Calculated properties

| crystal | space group | method | result |
|---|---|---|---|
| C22H46N6S2 | P-1 | r²SCAN+rVV10 | band gap pressure coefficient -2.4 meV/GPa; computed band gap volume deformation potential 0.03 eV; computed direct-gap volume deformation potential a_V -0.20 eV; K 11.8 GPa |
| AgAlHg2Te4 | I-42m | r²SCAN+rVV10 | band gap pressure coefficient 69.9 meV/GPa; computed band gap volume deformation potential -3.24 eV; computed direct-gap volume deformation potential a_V -3.24 eV; K 46.3 GPa |
| AgMo2O8Y | P-1 | r2SCAN meta-GGA | band gap pressure coefficient -126 meV/GPa; computed band gap volume deformation potential 7.27 eV; computed direct-gap volume deformation potential a_V 6.75 eV; K 57.5 GPa |
| La2ZnMnO6 | P21/c | r²SCAN+U | band gap pressure coefficient 20.7 meV/GPa; computed band gap volume deformation potential -3.37 eV; computed direct-gap volume deformation potential a_V -3.20 eV; normalized volume derivative of the magnetic moment, (V/M)(dM/dV) 0.42; K 163 GPa |